First-principles data

O6PbSnTi2 (Amm2) / DD-r2SCANH / calculated bandgap: 2.90 eV
BaCrF6 (R-3m), ↑↓↑↓ spin stacking of (10-11) planes / DFT-HSE06 / magnetic moment per atom: 0.00 μB per atom
NaRuS3 (R-3) / PBEsol+DMFT / highest long-lived on-site d-electron moment in the paramagnetic (PM) phase: 0.100 Bohr magnetons / maximum instantaneous local moment of a d shell: 1.535 Bohr magnetons / quasiparticle mass renormalisation: 1.090
Se3TeTiV (Cm) / OFR2 / magnetic moment per atom: 0.22 μB per atom